Computed values

compound, symmetry, system, theory, remark, result, lab value
tetragonal Cu3KO4, P4/mmm, -, r²SCAN, -, B0 61 GPa, -
hexagonal Al3Mg, P63/mmc, -, r²SCAN, -, density 2.53 g/cm³; energy relative to competing phases 39 meV/atom; cohesive energy Ec 3.09 eV per atom; Fermi-level density of states 0.39 per eV per atom, -
tetragonal Al2Ir4Si2Sr, I4/mmm, -, r²SCAN, -, shear modulus of elasticity 111 GPa; modulus of elasticity in tension 272 GPa, -
rhombohedral I7Sc6Te7V, R32, -, r2SCAN+D4, -, average volume per atom 35 Å^3/atom, -
monoclinic Br4Nb3Se8, P2/m, -, r2SCAN+rVV10, -, density 5.13 g/cm³; energy relative to competing phases 27 meV/atom; cohesive energy Ec 3.98 eV per atom, -
orthorhombic AgNb3Se6, Cmc21, -, r²SCAN, -, shear modulus of elasticity 20 GPa; modulus of elasticity in tension 52 GPa, -
orthorhombic F2Na, Pnnm, (1 0 1)-oriented surface, r2SCAN+rVV10, -, E_vac − E_VBM (semilocal DFT) 8.55 eV; semilocal EA 6.18 eV, -
trigonal I6Li2Th, P-31c, "(10-10)-oriented surface, slab: large", the study of adsorption in HSE06+D4 (starting from r2SCAN+rVV10's structures), -, HSE06-D4 adsorption energy of CO -0.37 eV, -
orthorhombic AlGa3N4, Cmc21, N-site C, "the study of a defect (r2SCAN+rVV10, along one configuration coordinate)", -, room-temperature linewidth of the acceptor emission band 0.45 eV; Huang–Rhys parameter S of the defect center 6.9, -
NiAs-type magnesium telluride, P63/mmc, H in an interstitial position, "the study of a defect (r2SCAN, against HSE06's band edges, with one trapped carrier's self-interaction removed)", -, "energy of formation of the defect with the Fermi energy at the gap centre, in the growth limit that favours it 1.90 eV", -
cubic O6TeW, Pn-3, -, r2SCAN+U+rVV10, -, calculated smallest direct gap 2.56 eV; calculated band gap including spin-orbit coupling 2.53 eV, -
Zr2NbSi2, C2/m, -, r²SCAN, -, shear modulus of elasticity 84 GPa; modulus of elasticity in tension 210 GPa, -
Ba2ZnAuScO3, P4/nmm, -, r²SCAN, -, density 6.92 g/cm³; energy relative to competing phases -4 meV/atom; cohesive energy Ec 5.15 eV per atom; Fermi-level density of states 0.10 per eV per atom, -
triclinic Al3CaK3Mg5P8, P1, -, r²SCAN, -, density 2.22 g/cm³; energy relative to competing phases 28 meV/atom; cohesive energy Ec 3.43 eV per atom, -
Gd3TiO6, Ia-3, -, r²SCAN, the magnetic order is undecided, "max. atomic moment 6.85 Bohr magnetons; magnetization 0.48 T; lowest energy among non-FM spin configurations, referenced to FM -7 meV per magnetic atom", -
Ir5Si4, P-3m1, (0001) surface, r²SCAN, -, surface formation energy 1.2 J m-2, -
rhombohedral InSSc2, R-3m, -, r²SCAN, -, shear modulus of elasticity 46 GPa; modulus of elasticity in tension 117 GPa, -
tetragonal indium(I) chloride, P4/nmm, -, r2SCAN+rVV10, -, total magnetic moment per atom 0.0 μB per atom, -
monoclinic O24PdZn23, C2/m, -, r²SCAN, -, average volume per atom 10 Å^3/atom, -
cubic Ir15Ti, Im-3m, NM calculation, r²SCAN, -, enthalpy of formation -0.2 eV per atom, -
orthorhombic AgHgPd4Y, Cmmm, (0 1 0)-oriented surface, r²SCAN, -, surface formation energy 0.8 J m-2, -
tetragonal Ga2Y3, P4/mbm, -, r²SCAN, -, total magnetic moment per atom 0.0 μB per atom, -
CaAu3Ta9Nb2O30, R3, -, r²SCAN, -, average volume per atom 12 Å^3/atom, -
monoclinic Cl8GdH32MgN16Zn2, C2/m, -, r2SCAN+rVV10, -, shear modulus of elasticity 10 GPa; modulus of elasticity in tension 26 GPa, -
cubic GaLa12Pd24Zn8, Pm-3m, -, r²SCAN, -, enthalpy of formation -0.8 eV per atom, -
trigonal hydroxymagnesium bromide, P3m1, -, r²SCAN, -, average volume per atom 14 Å^3/atom, -
tetragonal BaSSbTh, P4/nmm, (0 0 1)-oriented surface, DFT-LDA, -, electron work function 1.7 eV, -
monoclinic bismuth orthoborate, P21/c, (1 0 0)-oriented surface, r²SCAN, -, ionization potential (IP) 5.9 eV, -
Ti2O3, Immm, -, r²SCAN, -, density 4.55 g/cm³; energy relative to competing phases -18 meV/atom; cohesive energy Ec 6.74 eV per atom; Fermi-level density of states 0.49 per eV per atom, "Ti2O3 (R-3c): density 4.53 g/cm³ (298 K), cohesive energy 6.641 eV per atom (heats of formation)"
trigonal AsCeGeO6, P312, -, HSE, -, average volume per atom 12 Å^3/atom, -
trigonal Al4C7Zr4, P-3m1, -, r²SCAN, -, total magnetic moment per atom 0.0 μB per atom, -
orthorhombic CoO12Ta3Ti2, Cmmm, "neutral missing O atom, O-rich growth conditions", r²SCAN, -, formation energy 5.6 eV, -